First-principles data

| compound | space group | system | method | result |
|---|---|---|---|---|
| SiB6O11 | C2 | compare: mixture | RPBE | RPBE equilibrium volume 25.03 Å³/atom; ΔEf (RPBE) -2.356 eV per atom |
| Li2Mn3B2O7 | Cc | - | r2SCAN | max. atomic moment 3.91 μB; energy gain of the FM state over the most stable alternative spin configuration -180 meV per magnetic atom |
| lithium ruthenium oxide LiRuO3 | R32 | - | r2SCAN | max. atomic moment 1.23 μB; spontaneous magnetization 0.00 T; energy gain of the FM state over the most stable alternative spin configuration -272 meV per magnetic atom |
| calcium iron oxide Ca3Fe2O5 | C2 | - | r2SCAN+U | formation energy from the elements -2.5 eV per atom |